Cu2CdSiTe2S2 [C2], gap: HSE06, wavelength: 589, thickness: 500; r2SCAN with independent particles and HSE06's gap; spread in the absorption edge across light polarizations 0.28 eV; absorption coefficient at 589 nm 3.05 per μm; maximum theoretical power conversion efficiency (PCE) of a solar absorber layer 500 nm thick 25.3 %; independent-particle electronic dielectric constant 7.81
AgIn2AsTe2 [I-4m2]; r2SCAN with independent particles and HSE06's gap; spread in the absorption edge across light polarizations 0.32 eV; independent-particle electronic dielectric constant 9.91; maximum theoretical power conversion efficiency (PCE) of a solar absorber layer 500 nm thick 19.9 %; absorption coefficient at 589 nm 11.64 per μm
chalcopyrite CdSnP2 [I-42d]; r2SCAN with independent particles and HSE06's gap; spread in the absorption edge across light polarizations 0.11 eV; independent-particle electronic dielectric constant 9.92; maximum theoretical power conversion efficiency (PCE) of a solar absorber layer 500 nm thick 29.4 %; absorption coefficient at 589 nm 6.55 per μm; vs measured: electronic permittivity = 10 (chalcopyrite, 300 K, unpolarized, infrared)
NaTaN2 [R-3m], gap: HSE06, wavelength: 589, thickness: 500; r2SCAN with independent particles and HSE06's gap; spread in the absorption edge across light polarizations 0.30 eV; absorption coefficient at 589 nm 0.00 per μm; maximum theoretical power conversion efficiency (PCE) of a solar absorber layer 500 nm thick 4.0 %; independent-particle electronic dielectric constant 7.28
BaCu8Mg2V6O26 [Pm]; r2SCAN+U with independent particles and r2SCAN+U's gap; spread in the absorption edge across light polarizations 0.30 eV; independent-particle electronic dielectric constant 5.76; absorption coefficient at 589 nm 4.89 per μm; maximum theoretical power conversion efficiency (PCE) of a solar absorber layer 30 nm thick 5.63 %
CaSn4Te5 [R-3m]; r2SCAN+rVV10 with independent particles and HSE06's gap; spread in the absorption edge across light polarizations 0.39 eV; independent-particle electronic dielectric constant 24.88; maximum theoretical power conversion efficiency (PCE) of a solar absorber layer 500 nm thick 15.7 %; absorption coefficient at 589 nm 77.27 per μm
YAlCO [R-3m]; r2SCAN with independent particles and HSE06's gap; spread in the absorption edge across light polarizations 0.10 eV; independent-particle electronic dielectric constant 6.84; maximum theoretical power conversion efficiency (PCE) of a solar absorber layer 500 nm thick 10.2 %; absorption coefficient at 589 nm 0.00 per μm
TeSe5 [C2]; r2SCAN with independent particles and HSE06's gap; spread in the absorption edge across light polarizations 0.27 eV; independent-particle electronic dielectric constant 18.72; maximum theoretical power conversion efficiency (PCE) of a solar absorber layer 500 nm thick 29.4 %; absorption coefficient at 589 nm 35.31 per μm